ωB97M-V without VV10//ωB97X-D3(BJ) run on gaseous LuBr, name: lutetium monobromide finished: total dipole moment = 2.81 D
ωB97M-V without VV10//ωB97X-D3(BJ) run on gaseous PtCl2(CO), name: carbonyldichloroplatinum finished: total dipole moment = 0.96 D
ωB97M-V without VV10//ωB97X-D3(BJ) run on gaseous BCl2(NCO), name: dichloro(isocyanato)borane finished: total dipole moment = 0.06 D
PBE0-D3(BJ) run on gaseous BBr3(NH2Me) finished: permanent dipole moment = 6.12 D, highest occupied molecular orbital eigenvalue, ε_HOMO = -7.38 eV, calculated E_LUMO − E_HOMO = 6.52 eV, zero point energy = 199.0 kJ/mol, standard molar entropy at 298 K = 399 J/(mol K), harmonic IR peak position of the most intense band = 690 cm^-1